InAs (space group F-43m) doped with 6.6×10²⁰ cm⁻³ Cd occupying 3.7% of the In sublattice (neutral dopants in a periodic supercell, lattice constants fixed at the undoped r2SCAN+rVV10 values, without SOC) was studied in TASK on r²SCAN geometries (remark: the same calculation in HSE06 missed its lab check), where its upward shift of the absorption onset energy equals 0.385 eV, its hole optical mass equals 0.473 m_e and its intraband plasma frequency equals 1.39 eV.
InP (space group F-43m) doped with 3.1×10²⁰ cm⁻³ Te occupying 1.56% of the P sublattice (neutral dopants in a periodic supercell, lattice constants fixed at the undoped r2SCAN+rVV10 values, without SOC) was studied in TASK on r²SCAN geometries (remark: the same calculation in HSE06 missed its lab check), where its optical band gap widening of the undoped host with the same number of electrons in the rigid-band model equals 0.712 eV, its optical mass m_opt of the unperturbed host bands filled to the same electron concentration equals 0.267 m_e and its unscreened ħω_p (undoped host, rigid bands, same electron concentration) equals 1.26 eV.
InGaZnO₄ in the R3m structure with 11.1% Ta occupancy of the Ga positions (dopant density 1.4×10²¹ cm⁻³) (host crystal with unmixed Ga and Zn layers at its undoped r2SCAN lattice constants, regularly spaced neutral dopants, without spin-orbit effects) was studied in TASK on r²SCAN geometries (remark: the same calculation in HSE06 missed its lab check), where its optical band gap widening of the undoped host with the same number of electrons in the rigid-band model equals 1.798 eV, its optical mass m_opt of the unperturbed host bands filled to the same electron concentration equals 0.639 m_e and its unscreened ħω_p (undoped host, rigid bands, same electron concentration) equals 2.43 eV.
Within HSE06 on r²SCAN geometries, germanium (space group Fd-3m) substitutionally doped with antimony to 3.4×10²⁰ atoms/cm³ (0.781 atomic percent) (periodic dopants in charge state q = 0, undoped lattice parameters from r2SCAN, w/o SOC, CB edge taken as Ec(L)) (remark: this method missed its lab check) is found to have an optical band gap widening of the undoped host with the same number of electrons in the rigid-band model of 0.358 eV, an optical mass m_opt of the unperturbed host bands filled to the same electron concentration of 0.146 m_e and an unscreened ħω_p (undoped host, rigid bands, same electron concentration) of 1.80 eV.